A defect pair of a Li substitutional on Al and a Ga substitutional on Al (LiAl–GaAl) in aluminium nitride (charge +1, spin 3/2, about Cs symmetry, nucleus: Al with 4 N at 1.87 to 1.90 Å, 1.9 Å from the atom with the most spin, mean of 2 alike) was studied in r2SCAN on HSE06 geometries, where its quadrupole coupling eQVzz/h of ²⁷Al equals 3.39 MHz and its net spin on the atom (in its Voronoi cell) equals -0.004 electrons.

A C atom (in C9H17N2Zr; bonded to 3 H and N; 1.6 Å above the adsorbate-free surface's top heavy atom) of the adsorbed product of the step ZrCp(NMe2)3 → Zr(C5H5)(NMe2)2* + NMe2* on bare monoclinic HfO2(-111) (coverage 0.76 per nm²) was studied in PBEsol ΔSCF on r2SCAN+rVV10 geometries (remark: its lab check passed, but had no case like this; the product may have lower forms), where its core-level C 1s binding energy (from the vacuum level of the adsorbate-free surface, calibrated to one measured line) equals 291.00 eV.